Relaxed structures from a DFT study of a Si dangling bond (backed by three N) near the interface of Si3N4 on the polar faces of Al0.25Ga0.75N

They can include metastable forms and reference structures, such as a clean host or a free molecule. Learned potentials proposed many of the starting structures, and made any amorphous part.

A reaction's end (Al20Ga55H21N146Si50), relaxed in r2SCAN:
292
Lattice="11.4786 0 0 -0.4415 11.4701 0 -0.3003 -0.2072 23.7841" pbc="T T T"
H 7.27 10.32 0.017
N 10.196 1.202 0.473
N 0.042 6.632 0.539
N 9.174 4.409 0.679
N 6.989 1.982 0.78
N 3.831 2.717 0.833
N 0.749 3.523 0.837
N 6.089 5.029 0.766
N 2.125 8.9 0.835
N 10.561 9.682 0.815
N 4.303 11.081 0.775
N 1.635 0.418 0.941
N 3.101 5.807 0.941
N 8.303 7.372 0.916
N 5.243 8.044 0.905
N 7.467 10.424 1.002
Ga 8.741 2.499 1.24
Ga 10.139 7.859 1.327
Al 9.249 10.97 1.308
Ga 6.535 0.28 1.421
Ga 3.358 0.895 1.434
Al 0.404 1.68 1.351
Ga 5.688 3.19 1.395
Ga 10.951 4.874 1.397
Ga 7.835 5.573 1.443
Al 4.763 6.271 1.446
Ga 1.791 7.05 1.371
Al 0.839 10.189 1.408
Ga 2.578 4.099 1.454
Ga 6.986 8.634 1.538
Ga 3.901 9.332 1.491
N 8.789 2.516 3.249
N 9.227 10.939 3.227
N 0.357 1.756 3.268
N 10.964 4.847 3.309
N 10.102 7.843 3.288
N 0.86 10.077 3.319
N 6.526 0.208 3.368
N 3.49 0.956 3.38
N 5.661 3.322 3.353
N 2.575 4.058 3.401
N 7.824 5.548 3.365
N 4.824 6.33 3.368
N 1.735 7.113 3.368
N 6.947 8.614 3.446
N 3.896 9.321 3.416
Ga 1.683 0.446 3.916
Ga 10.097 1.243 3.938
Ga 6.997 2.015 3.928
Ga 9.201 4.287 3.948
Al 3.041 5.83 3.922
Ga 10.546 9.65 3.925
Ga 3.902 2.755 3.985
Ga 0.804 3.519 3.963
Al 6.086 5.058 3.971
Ga -0.033 6.61 3.988
Ga 8.332 7.344 3.973
Al 5.215 8.079 4.01
Al 2.136 8.857 3.992
Ga 7.455 10.435 3.965
Ga 4.343 11.145 4.03
N 2.998 5.845 5.847
N 1.693 0.461 5.889
N 10.096 1.228 5.891
N 6.987 1.958 5.899
N 3.895 2.751 5.927
N 0.774 3.545 5.918
N 9.252 4.301 5.898
N 6.106 5.043 5.856
N -0.031 6.559 5.939
N 8.335 7.361 5.909
N 5.191 8.13 5.89
N 2.163 8.853 5.894
N 10.535 9.652 5.877
N 7.422 10.456 5.917
N 4.369 11.13 5.982
Al 6.547 0.214 6.529
Ga 8.761 2.5 6.511
Ga 5.669 3.26 6.532
Ga 2.569 4.052 6.521
Al 10.982 4.802 6.52
Ga 7.873 5.558 6.495
Ga 4.774 6.32 6.516
Al 1.721 7.096 6.49
Ga 10.113 7.874 6.529
Ga 6.976 8.644 6.502
Al 3.893 9.366 6.521
Ga 0.831 10.146 6.547
Ga 9.211 10.917 6.54
Ga 3.453 0.964 6.561
Ga 0.384 1.738 6.556
N 6.537 0.216 8.433
N 10.992 4.791 8.416
N 7.826 5.554 8.431
N 1.726 7.096 8.379
N 6.945 8.626 8.446
N 3.922 9.329 8.411
N 3.422 1.002 8.524
N 0.417 1.7 8.527
N 8.757 2.502 8.453
N 5.631 3.284 8.49
N 2.611 4.007 8.482
N 4.827 6.316 8.475
N 10.106 7.911 8.471
N 0.846 10.192 8.52
N 9.212 10.915 8.492
Ga 9.199 4.312 9.028
Al 6.107 5.033 9.049
Ga -0.039 6.603 9.026
Ga 8.315 7.36 9.013
Al 5.222 8.091 9.028
Ga 10.087 1.235 9.109
Ga 6.981 1.998 9.091
Al 3.898 2.757 9.102
Ga 0.842 3.517 9.132
Ga 3.021 5.815 9.089
Ga 2.154 8.858 9.112
Ga 7.428 10.408 9.082
Ga 4.309 11.134 9.064
Al 1.718 0.454 9.168
Ga 10.559 9.693 9.188
N 6.128 5.001 10.943
N -0.017 6.643 10.948
N 8.343 7.381 10.922
N 5.21 8.087 10.915
N 3.902 2.765 11.001
N 9.194 4.313 10.951
N 2.965 5.842 11.037
N 7.43 10.411 11.044
N 4.262 11.049 11.005
N 1.687 0.454 11.093
N 10.068 1.296 11.053
N 7.039 1.981 11.063
N 0.818 3.495 11.132
N 2.179 8.806 11.079
N 10.558 9.755 11.208
Ga 10.966 4.867 11.526
Ga 6.464 0.167 11.589
Al 8.786 2.579 11.579
Ga 5.669 3.229 11.63
Ga 7.86 5.621 11.582
Ga 4.783 6.273 11.556
Ga 10.098 7.901 11.601
Ga 6.983 8.596 11.562
Al 3.928 9.268 11.606
Ga 3.475 0.969 11.711
Al 0.352 1.707 11.654
Al 1.669 7.071 11.676
Ga 2.604 4.058 11.782
Ga 9.13 11.025 11.755
Ga 0.943 10.117 11.868
H 0.228 1.509 13.231
H 3.718 1.124 13.288
N 6.093 0.01 13.421
N 8.941 2.946 13.385
N 6.978 8.284 13.45
N 10.792 5.202 13.452
N 8.073 5.771 13.498
N 5.006 6.112 13.453
N 1.393 7.152 13.548
N 9.991 7.819 13.495
N 4.056 8.695 13.556
N 5.574 3.143 13.726
N 2.951 4.277 13.657
N 9.021 -0.003 13.802
N 1.572 9.832 13.815
H 6.547 3.394 13.941
H -0.018 4.535 13.871
Si 9.146 4.566 13.934
H 4.259 9.629 13.95
Si 8.393 7.417 14.006
Si 5.487 7.62 14.043
Si -0.215 6.842 14.116
Si 4.554 4.658 14.211
H 0.443 2.651 14.294
Si 2.381 8.344 14.316
Si 5.604 1.344 14.448
H 9.32 10.972 14.353
Si 6.955 11.184 14.484
Si 8.838 1.722 14.565
N 0.549 3.39 15.003
N 7.259 1.386 15.145
Si 2.171 3.9 15.119
Si 0.893 10.605 15.109
N 1.523 0.807 15.377
N 10.667 10.649 15.532
N 9.2 4.321 15.603
N 3.368 2.74 15.708
N 8.462 7.858 15.714
N 4.656 0.466 15.77
N 10.093 1.837 15.769
N 5.686 7.657 15.755
N 6.586 10.178 15.789
N 4.707 4.838 15.944
N -0.385 6.793 15.869
Si 10.614 3.459 16.027
N 2.804 8.047 16.006
Si -0.103 0.809 16.136
Si 3.021 1.179 16.143
H 9.04 5.115 16.209
N 1.948 5.255 16.246
Si 7.033 8.59 16.296
Si 9.803 7.586 16.749
Si 4.368 7.93 16.748
Si 4.537 3.347 16.839
N 1.281 10.023 16.75
Si 5.266 10.866 16.778
H 6.424 2.07 16.926
Si 0.498 5.753 17.005
Si 3.441 5.396 17.053
Si -0.37 10.2 17.152
N 4.242 9.577 17.386
N 11.072 4.21 17.469
Si 2.506 9.166 17.453
N 5.697 2.37 17.582
H 6.809 6.046 17.692
N 2.592 1.353 17.791
N 10.297 8.917 17.794
N -0.148 0.317 17.862
N 9.396 6.435 17.942
N 6.852 0.123 18.032
N 4.052 6.703 17.952
N 7.081 8.768 18.009
N 3.491 4.007 18.054
H 2.033 0.617 18.195
N 0.604 6.747 18.443
H 8.748 2.138 18.496
Si 7.926 5.992 18.649
Si 7.37 10.361 18.736
Si 2.667 2.735 18.793
Si 10.06 3.887 18.908
Si 5.916 1.28 19.01
N 9.64 2.206 18.98
N 8.353 4.429 19.197
Si 10.566 6.512 19.226
N 2.105 8.85 19.191
Si 10.359 0.685 19.277
N 8.976 10.672 19.363
Si 10.108 9.297 19.498
Si 6.499 8.126 19.573
Si 4.271 6.28 19.675
N 4.977 -0.059 19.811
N 1.292 3.028 19.822
Si 1.603 7.269 19.795
N 10.927 4.978 19.934
N 3.805 2.308 19.983
N 5.423 4.906 20.019
N 2.562 5.861 20.13
N 7.497 6.863 20.102
N 4.891 7.926 20.126
N 6.396 2.48 20.232
N 9.9 7.771 20.173
N 6.637 9.755 20.174
Si 7.108 4.047 20.295
N 2.139 0.321 20.366
Si 1.716 10.065 20.436
Si 1.122 4.655 20.469
N -0.03 9.89 20.454
Si 4.891 3.374 20.612
Si 3.772 0.745 20.651
Si 4.78 9.739 20.658
Si 1.124 1.598 20.909
N 10.984 0.937 20.998
H -0.39 10.703 20.969
Si 8.694 7.375 21.323
N 0.705 7.371 21.417
H 0.163 8.235 21.376
N 3.136 9.879 21.531
Si 7.26 10.096 21.773
N 8.365 0.285 22.014
N 7.346 4.324 22.035
N 0.773 4.831 22.184
N 9.546 6.031 22.217
N 8.206 8.749 22.177
N 4.07 0.944 22.331
N 4.506 3.651 22.269
N 5.529 10.15 22.262
H 7.561 0.83 22.35
Si 9.804 1.259 22.373
N 1.665 2.298 22.395
N 10.106 3.038 22.378
H 5.472 6.145 22.394
Si -0.163 6.244 22.501
Si 8.956 4.407 22.688
Si 5.763 4.754 22.797
Si 4.048 10.83 22.81
Si 3.421 2.416 22.897
Si 0.368 3.352 22.897
H 1.9 8.672 23.598
H 10.208 9.452 23.575
H 7.945 7.323 23.688
H 4.972 7.895 23.669

A reaction's end (Al20Ga55H21N146Si50), relaxed in r2SCAN:
292
Lattice="11.4786 0 0 -0.4415 11.4701 0 -0.3003 -0.2072 23.7841" pbc="T T T"
H 7.316 10.29 0.019
N 10.2 1.203 0.465
N 0.062 6.635 0.559
N 9.178 4.413 0.677
N 6.992 1.986 0.778
N 3.836 2.713 0.832
N 0.756 3.526 0.834
N 6.102 5.023 0.768
N 2.135 8.899 0.839
N 10.572 9.681 0.828
N 4.31 11.078 0.766
N 1.641 0.417 0.939
N 3.112 5.805 0.94
N 8.309 7.371 0.936
N 5.253 8.042 0.908
N 7.475 10.424 1.007
Ga 8.745 2.498 1.235
Al 0.409 1.68 1.345
Ga 10.152 7.861 1.341
Al 9.257 10.968 1.311
Ga 6.543 0.278 1.409
Ga 3.365 0.891 1.431
Ga 5.69 3.185 1.401
Ga 10.958 4.874 1.401
Al 4.772 6.269 1.448
Ga 1.807 7.051 1.383
Al 0.846 10.189 1.408
Ga 2.585 4.098 1.454
Ga 7.843 5.569 1.456
Ga 6.992 8.638 1.549
Ga 3.91 9.333 1.491
N 8.793 2.516 3.246
N 9.232 10.94 3.23
N 0.361 1.756 3.263
N 10.968 4.846 3.311
N 10.107 7.842 3.297
N 0.866 10.077 3.32
N 6.531 0.207 3.361
N 3.495 0.954 3.378
N 5.664 3.322 3.356
N 2.58 4.057 3.401
N 7.829 5.546 3.374
N 4.83 6.329 3.369
N 1.743 7.112 3.375
N 3.902 9.321 3.416
N 6.951 8.614 3.454
Ga 1.687 0.446 3.914
Ga 10.101 1.244 3.937
Ga 7.001 2.012 3.926
Al 3.047 5.828 3.926
Ga 10.552 9.652 3.928
Ga 3.904 2.753 3.985
Ga 0.808 3.517 3.962
Ga 9.206 4.284 3.952
Al 6.09 5.056 3.975
Ga -0.027 6.609 3.992
Ga 8.336 7.343 3.979
Al 5.219 8.079 4.013
Al 2.142 8.858 3.995
Ga 7.459 10.438 3.966
Ga 4.349 11.145 4.029
N 3.001 5.843 5.849
N 1.694 0.461 5.888
N 10.098 1.228 5.89
N 6.989 1.958 5.898
N 3.896 2.75 5.927
N 0.776 3.544 5.917
N 9.254 4.299 5.9
N 6.107 5.042 5.858
N -0.029 6.558 5.941
N 8.337 7.36 5.913
N 5.192 8.129 5.891
N 2.166 8.853 5.895
N 10.538 9.652 5.879
N 7.423 10.457 5.917
N 4.371 11.13 5.98
Al 6.548 0.214 6.529
Ga 8.762 2.498 6.511
Ga 5.67 3.258 6.532
Ga 2.57 4.05 6.522
Al 10.984 4.801 6.521
Ga 7.874 5.556 6.496
Ga 4.775 6.319 6.518
Al 1.723 7.096 6.49
Ga 10.115 7.874 6.53
Ga 6.977 8.645 6.502
Al 3.894 9.367 6.522
Ga 0.833 10.146 6.547
Ga 9.212 10.917 6.539
Ga 3.454 0.963 6.561
Ga 0.386 1.738 6.556
N 6.535 0.216 8.432
N 10.991 4.789 8.416
N 7.825 5.552 8.431
N 1.726 7.096 8.379
N 6.943 8.626 8.445
N 3.921 9.33 8.411
N 3.421 1.001 8.523
N 0.416 1.699 8.526
N 8.756 2.501 8.453
N 5.629 3.283 8.489
N 2.61 4.006 8.483
N 4.826 6.315 8.475
N 10.106 7.911 8.47
N 0.845 10.192 8.52
N 9.211 10.914 8.49
Ga 9.198 4.311 9.027
Al 6.105 5.032 9.049
Ga -0.04 6.602 9.024
Ga 8.314 7.36 9.011
Al 5.22 8.09 9.026
Ga 10.086 1.234 9.108
Ga 6.978 1.997 9.091
Al 3.897 2.756 9.103
Ga 0.84 3.516 9.132
Ga 3.019 5.814 9.089
Ga 2.152 8.857 9.111
Ga 7.426 10.409 9.082
Ga 4.308 11.134 9.064
Al 1.717 0.453 9.167
Ga 10.558 9.693 9.187
N 9.19 4.312 10.949
N 6.123 5.001 10.942
N -0.021 6.641 10.945
N 8.339 7.381 10.918
N 5.205 8.087 10.911
N 3.898 2.765 11.002
N 2.96 5.841 11.036
N 7.426 10.411 11.043
N 4.258 11.05 11.004
N 1.683 0.454 11.092
N 10.064 1.294 11.052
N 7.034 1.98 11.062
N 0.813 3.493 11.13
N 2.175 8.806 11.078
N 10.554 9.755 11.205
Ga 10.963 4.866 11.524
Ga 6.46 0.166 11.591
Al 8.781 2.577 11.575
Ga 5.665 3.23 11.632
Ga 7.856 5.621 11.577
Ga 4.778 6.273 11.554
Ga 10.095 7.9 11.597
Ga 6.977 8.596 11.557
Al 3.923 9.268 11.603
Ga 3.472 0.968 11.71
Al 0.347 1.705 11.653
Al 1.664 7.071 11.674
Ga 2.597 4.057 11.782
Ga 9.126 11.023 11.755
Ga 0.938 10.118 11.866
H 0.222 1.503 13.23
H 3.715 1.124 13.289
N 6.085 0.007 13.422
N 8.935 2.941 13.381
N 10.786 5.201 13.45
N 6.969 8.283 13.442
N 8.068 5.772 13.491
N 4.996 6.112 13.451
N 1.383 7.155 13.545
N 9.985 7.819 13.488
N 4.049 8.697 13.55
N 5.563 3.145 13.728
N 2.935 4.278 13.657
N 9.012 -0.006 13.802
N 1.564 9.838 13.809
H 6.535 3.399 13.947
H -0.025 4.534 13.87
Si 9.139 4.564 13.924
H 4.253 9.631 13.944
Si 8.387 7.419 13.997
Si 5.48 7.622 14.04
Si -0.224 6.843 14.115
Si 4.538 4.661 14.209
H 0.431 2.644 14.293
Si 2.373 8.349 14.307
Si 5.596 1.343 14.447
H 9.312 10.97 14.354
Si 6.947 11.18 14.486
Si 8.829 1.718 14.562
N 0.536 3.383 15.002
N 7.25 1.384 15.143
Si 2.155 3.899 15.121
Si 0.888 10.609 15.106
N 1.517 0.81 15.378
N 10.662 10.652 15.53
N 9.189 4.319 15.591
N 3.357 2.743 15.712
N 8.458 7.87 15.697
N 4.649 0.467 15.772
N 10.08 1.834 15.77
N 5.68 7.66 15.752
N 6.578 10.175 15.791
N 4.681 4.846 15.938
N -0.404 6.794 15.868
Si 10.6 3.456 16.023
N 2.795 8.053 15.993
Si -0.11 0.811 16.135
Si 3.014 1.182 16.147
H 9.055 5.131 16.179
N 1.915 5.25 16.252
Si 7.032 8.584 16.296
Si 9.783 7.589 16.749
Si 4.357 7.926 16.736
N 1.277 10.026 16.747
Si 4.528 3.357 16.838
Si 5.259 10.863 16.776
H 6.415 2.076 16.919
Si 3.412 5.397 17.043
Si 0.462 5.753 17.014
Si -0.374 10.201 17.15
Si 2.499 9.162 17.446
N 4.239 9.571 17.385
N 11.04 4.212 17.467
N 5.689 2.376 17.577
N 2.588 1.358 17.797
N 10.287 8.921 17.791
N -0.152 0.321 17.861
N 9.318 6.438 17.924
N 4.002 6.71 17.933
N 6.851 0.126 18.029
N 7.134 8.786 18.01
N 3.486 4.014 18.058
H 2.023 0.624 18.198
Si 7.715 5.886 18.298
H 8.753 2.112 18.441
N 0.525 6.734 18.463
Si 7.377 10.378 18.744
Si 2.659 2.743 18.796
Si 10.01 3.89 18.893
Si 5.912 1.279 18.999
N 9.614 2.204 18.978
N 8.306 4.436 19.12
Si 10.455 6.49 19.224
N 2.083 8.842 19.178
Si 10.358 0.697 19.279
N 8.978 10.688 19.367
Si 6.528 8.1 19.52
Si 10.094 9.306 19.488
Si 4.24 6.287 19.637
N 4.98 -0.054 19.803
N 1.276 3.035 19.815
Si 1.551 7.269 19.781
N 10.859 4.967 19.946
N 3.79 2.318 19.995
N 5.413 4.924 20.031
N 2.527 5.87 20.108
N 9.812 7.784 20.147
N 4.905 7.915 20.081
N 6.384 2.478 20.227
N 6.655 9.739 20.175
Si 7.119 4.027 20.255
N 2.137 0.318 20.367
N 7.437 6.909 20.407
N -0.037 9.882 20.448
Si 1.714 10.06 20.427
Si 1.081 4.662 20.452
Si 3.771 0.745 20.646
Si 4.887 3.382 20.614
Si 4.804 9.73 20.643
Si 1.123 1.602 20.905
H 6.706 6.394 20.892
N 10.983 0.949 20.997
H -0.4 10.684 20.977
N 0.67 7.381 21.412
Si 8.749 7.467 21.439
H 0.137 8.252 21.378
N 3.149 9.872 21.512
Si 7.281 10.145 21.768
N 8.346 0.347 21.983
N 7.363 4.334 22.006
N 0.768 4.841 22.175
N 8.32 8.889 22.245
N 4.071 0.939 22.326
H 7.534 0.911 22.259
N 4.518 3.643 22.276
N 9.563 6.074 22.27
N 5.542 10.152 22.252
Si 9.8 1.28 22.365
N 1.67 2.305 22.391
N 10.113 3.056 22.379
H 5.479 6.128 22.41
Si -0.147 6.257 22.523
Si 8.969 4.427 22.687
Si 5.777 4.73 22.804
Si 4.056 10.823 22.798
Si 3.423 2.409 22.896
Si 0.375 3.361 22.895
H 1.908 8.669 23.601
H 10.186 9.451 23.589
H 7.947 7.303 23.711
H 4.981 7.9 23.671

A reaction's end (Al20Ga55H21N146Si50), relaxed in HSE06:
292
Lattice="11.4786 0 0 -0.4415 11.4701 0 -0.3003 -0.2072 23.7841" pbc="T T T"
H 7.295 10.317 0.019
N 10.198 1.203 0.473
N 0.04 6.633 0.532
N 9.174 4.41 0.677
N 6.992 1.982 0.8
N 3.832 2.716 0.83
N 0.751 3.524 0.834
N 6.09 5.028 0.763
N 2.124 8.902 0.845
N 10.563 9.683 0.827
N 4.305 11.077 0.769
N 8.306 7.374 0.918
N 5.244 8.043 0.914
N 1.636 0.417 0.956
N 3.1 5.808 0.962
N 7.471 10.422 1.006
Ga 8.744 2.499 1.242
Ga 10.141 7.859 1.333
Al 9.252 10.971 1.319
Ga 6.538 0.275 1.421
Ga 3.363 0.895 1.434
Al 0.406 1.68 1.355
Ga 5.688 3.192 1.396
Ga 10.952 4.874 1.392
Ga 7.834 5.575 1.441
Ga 1.788 7.052 1.373
Al 0.839 10.191 1.423
Ga 2.579 4.096 1.456
Al 4.764 6.27 1.453
Ga 6.988 8.633 1.544
Ga 3.901 9.331 1.495
N 9.228 10.938 3.236
N 0.358 1.757 3.271
N 8.793 2.517 3.252
N 10.964 4.848 3.306
N 10.103 7.842 3.293
N 0.861 10.077 3.33
N 6.527 0.205 3.37
N 3.494 0.956 3.381
N 5.662 3.322 3.355
N 2.575 4.055 3.403
N 7.826 5.548 3.365
N 4.827 6.33 3.374
N 1.733 7.114 3.37
N 3.898 9.322 3.42
N 6.949 8.614 3.452
Ga 1.687 0.448 3.915
Ga 10.098 1.243 3.941
Ga 6.998 2.014 3.926
Ga 9.203 4.287 3.949
Al 3.041 5.83 3.918
Ga 10.547 9.648 3.931
Ga 3.904 2.756 3.987
Ga 0.803 3.522 3.963
Al 6.089 5.056 3.974
Ga -0.033 6.608 3.992
Ga 8.331 7.342 3.977
Al 5.216 8.079 4.014
Al 2.139 8.854 3.997
Ga 7.454 10.436 3.969
Ga 4.345 11.144 4.034
N 2.999 5.843 5.847
N 1.695 0.461 5.89
N 10.097 1.227 5.893
N 6.988 1.958 5.899
N 3.895 2.75 5.929
N 0.775 3.544 5.918
N 9.252 4.3 5.899
N 6.108 5.042 5.859
N -0.031 6.558 5.941
N 8.335 7.36 5.913
N 5.193 8.129 5.893
N 2.165 8.852 5.898
N 10.536 9.651 5.882
N 7.423 10.455 5.921
N 4.369 11.129 5.985
Al 6.548 0.213 6.531
Ga 8.762 2.498 6.511
Ga 5.669 3.258 6.532
Ga 2.569 4.051 6.52
Al 10.983 4.801 6.522
Ga 7.874 5.557 6.497
Ga 4.774 6.319 6.514
Al 1.722 7.093 6.49
Ga 10.113 7.873 6.533
Ga 6.976 8.644 6.504
Al 3.895 9.364 6.523
Ga 0.832 10.146 6.546
Ga 9.211 10.916 6.543
Ga 3.453 0.964 6.562
Ga 0.386 1.737 6.555
N 6.537 0.215 8.435
N 10.992 4.789 8.418
N 7.827 5.552 8.433
N 1.727 7.094 8.38
N 6.946 8.625 8.448
N 3.923 9.328 8.413
N 3.424 0.999 8.524
N 0.417 1.699 8.526
N 8.758 2.501 8.453
N 5.632 3.283 8.49
N 2.612 4.007 8.481
N 4.827 6.314 8.474
N 10.106 7.909 8.474
N 0.846 10.189 8.519
N 9.212 10.913 8.494
Ga 9.199 4.309 9.028
Ga -0.038 6.601 9.025
Ga 8.314 7.358 9.016
Al 5.223 8.088 9.028
Ga 10.088 1.234 9.107
Ga 6.981 1.998 9.091
Al 3.898 2.757 9.101
Ga 0.844 3.514 9.129
Al 6.107 5.032 9.05
Ga 3.022 5.813 9.089
Ga 2.154 8.856 9.108
Ga 7.427 10.407 9.085
Ga 4.311 11.132 9.063
Al 1.718 0.452 9.165
Ga 10.56 9.692 9.19
N 6.127 4.998 10.944
N -0.019 6.64 10.948
N 8.342 7.379 10.924
N 5.211 8.083 10.916
N 3.902 2.763 11.001
N 9.195 4.311 10.952
N 2.964 5.84 11.037
N 7.43 10.409 11.048
N 4.265 11.045 11.004
N 1.686 0.45 11.088
N 10.068 1.294 11.051
N 7.038 1.979 11.061
N 0.82 3.495 11.126
N 2.177 8.805 11.076
N 10.556 9.752 11.209
Ga 10.968 4.863 11.525
Ga 6.465 0.166 11.592
Al 0.353 1.707 11.645
Al 8.786 2.577 11.576
Ga 5.668 3.227 11.628
Ga 7.86 5.617 11.581
Ga 4.782 6.269 11.557
Ga 10.097 7.897 11.602
Ga 6.982 8.593 11.564
Al 3.926 9.262 11.6
Ga 3.475 0.964 11.703
Al 1.668 7.07 11.675
Ga 2.604 4.056 11.781
Ga 9.131 11.025 11.753
Ga 0.942 10.116 11.864
H 0.238 1.506 13.223
H 3.707 1.119 13.286
N 6.096 0.025 13.426
N 8.943 2.944 13.383
N 10.795 5.197 13.453
N 8.076 5.765 13.495
N 5.008 6.1 13.455
N 1.386 7.155 13.547
N 9.985 7.81 13.495
N 6.974 8.273 13.451
N 4.053 8.685 13.553
N 5.57 3.137 13.732
N 2.948 4.278 13.658
N 9.02 0.004 13.808
N 1.57 9.831 13.814
H 6.54 3.392 13.946
H -0.019 4.533 13.876
Si 9.152 4.563 13.929
H 4.259 9.617 13.944
Si 8.39 7.407 14.007
Si 5.484 7.611 14.041
Si -0.22 6.838 14.114
Si 4.548 4.651 14.216
H 0.451 2.649 14.306
Si 2.378 8.346 14.313
H 9.317 10.982 14.36
Si 5.611 1.354 14.456
Si 6.955 11.195 14.489
Si 8.842 1.726 14.567
N 0.555 3.39 15.009
Si 2.173 3.907 15.125
Si 0.898 10.605 15.11
N 7.264 1.39 15.152
N 1.528 0.806 15.381
N 10.674 10.655 15.531
N 9.204 4.316 15.595
N 3.369 2.746 15.708
N 8.458 7.854 15.713
N 4.661 0.478 15.77
N 10.102 1.839 15.766
N 5.684 7.657 15.752
N 6.585 10.182 15.788
N 4.697 4.839 15.947
N -0.392 6.789 15.866
Si 10.617 3.46 16.025
N 2.804 8.049 16.005
Si -0.095 0.811 16.135
Si 3.025 1.185 16.144
H 9.037 5.104 16.204
N 1.942 5.256 16.253
Si 7.03 8.591 16.289
Si 9.801 7.583 16.747
Si 4.368 7.934 16.745
N 1.28 10.023 16.748
Si 4.531 3.35 16.842
Si 5.267 10.871 16.776
H 6.41 2.06 16.927
Si 0.487 5.753 17.005
Si 3.435 5.399 17.055
Si -0.369 10.201 17.149
Si 2.506 9.164 17.445
N 4.238 9.581 17.375
N 11.065 4.217 17.467
N 5.685 2.365 17.581
H 6.809 6.055 17.698
N 2.589 1.362 17.788
N 10.294 8.917 17.787
N -0.146 0.317 17.859
N 9.399 6.433 17.943
N 6.839 0.126 18.032
N 4.048 6.708 17.951
N 7.076 8.773 18.005
N 3.493 4.012 18.061
H 2.026 0.628 18.189
N 0.601 6.75 18.438
H 8.742 2.148 18.528
Si 7.929 5.998 18.651
Si 7.363 10.366 18.729
Si 2.672 2.736 18.797
Si 10.061 3.895 18.905
Si 5.9 1.286 19.01
N 9.65 2.214 18.977
N 8.354 4.435 19.201
Si 10.566 6.518 19.227
N 2.107 8.849 19.183
Si 10.363 0.688 19.275
N 8.973 10.677 19.352
Si 10.105 9.302 19.486
Si 6.498 8.13 19.567
Si 4.27 6.284 19.67
N 4.978 -0.06 19.811
N 1.301 3.035 19.826
Si 1.6 7.269 19.785
N 10.931 4.983 19.932
N 3.815 2.299 19.978
N 5.421 4.911 20.028
N 2.56 5.866 20.125
N 7.495 6.866 20.101
N 4.892 7.931 20.119
N 6.395 2.49 20.225
N 9.894 7.779 20.169
N 6.637 9.758 20.169
Si 7.103 4.06 20.295
N 2.137 0.323 20.359
N -0.028 9.894 20.435
Si 1.717 10.067 20.422
Si 1.125 4.663 20.468
Si 4.893 3.373 20.612
Si 3.77 0.736 20.654
Si 4.782 9.745 20.651
Si 1.127 1.603 20.905
N 10.988 0.939 20.997
H -0.386 10.705 20.952
Si 8.689 7.378 21.319
H 0.146 8.224 21.347
N 0.693 7.366 21.398
N 3.139 9.892 21.517
Si 7.26 10.094 21.767
N 8.373 0.278 22.019
N 7.345 4.327 22.034
N 0.771 4.831 22.182
N 9.543 6.032 22.212
N 8.197 8.745 22.175
H 7.568 0.828 22.334
N 4.066 0.943 22.331
N 4.506 3.646 22.268
N 5.53 10.152 22.253
Si 9.811 1.256 22.376
N 1.666 2.299 22.394
N 10.107 3.036 22.382
H 5.46 6.141 22.393
Si -0.17 6.241 22.492
Si 8.956 4.407 22.687
Si 5.761 4.752 22.792
Si 4.05 10.83 22.803
Si 3.42 2.414 22.894
Si 0.367 3.351 22.895
H 1.891 8.683 23.609
H 10.215 9.459 23.589
H 7.953 7.33 23.694
H 4.974 7.887 23.68
